Simulation summary

* defect chalcopyrite Ga2HgS4: DD-r²SCANH with spin-orbit coupling calculated band gap 3.0 eV; vs observed: band gap = 2.84 eV (defect chalcopyrite, 298 K)
* HfNI (space group Pmmn): HSE calculated band gap 2.6 eV
* CsSb2Se4 (space group P-1): an optimally tuned hybrid with spin-orbit coupling calculated band gap 1.8 eV
* F4Tl2Zn (space group I4/mmm): r²SCAN calculated band gap 4.0 eV